Simulation summary

An O atom (in C9H21O3Ti; bonded to C and Ti, and to Hf of the surface; one of 2 alike) of the adsorbed product of the step Ti(OiPr)4 → Ti(OiPr)3* + OiPr* on bare monoclinic-phase HfO$_{2}$ ($\bar{1}$11) substrate (adsorbate coverage of 0.76 per nm²) was studied in r²SCAN on r²SCAN+rVV10 geometries (remark: the product may have lower forms), where its Bader charge of O (ground state) equals -1.19 e, its Bader charge of O (with the core hole, counting its charge) equals -0.73 e, its adsorbate's gain of Bader electrons with the core hole (which overstates the charge transfer) equals 0.24 and its range of the initial-state O 1s shifts over the like atoms (highest less lowest) equals 0.05 eV.

Within DFT-r2SCAN, a hafnium-for-aluminum substitution neighboring an interstitial hydrogen atom in alpha-alumina in R$\bar{3}$c (in the q = -2 charge state) (remark: the vacancy's electrons may be shared out unevenly) is found to have a Bader charge of O (one atom 2.8 Å from the defect's centre) of -1.58 e, a Bader charge of Al (one atom 2.8 Å from the defect's centre) of 2.51 e, a Bader charge of O (mean over 2 atoms 3.0 Å from the defect's centre) of -1.67 e, a Bader charge of O (one atom 3.1 Å from the defect's centre) of -1.69 e, a Bader charge of Al (one atom 3.2 Å from the defect's centre) of 2.51 e and a Bader charge of O (one atom 3.5 Å from the defect's centre) of -1.62 e.